Calculated properties

formula & space group & system & theory & result \\
\hline
GeSn6C & #156 & ε_biax = +2.4% in the (0001) plane, all other strains zero & PET-MAD-S 1.6 (machine-learned potential) & softest optical mode frequency at q = 0 (negative if unstable) 28.52 cm^-1 \\
InAlPSb & #156 & - & PBEsol & softest optical mode frequency at q = 0 (negative if unstable) 46.53 cm^-1; mean κ_lat (T = 300 K) 27.45 W m-1 K-1; basal-plane (⊥ c) lattice thermal conductivity at room temperature 29.23 W m-1 K-1; c-axis phonon thermal conductivity κph at room temperature 23.90 W m-1 K-1; average κL at room temperature (isotopically pure) 27.69 W m-1 K-1 \\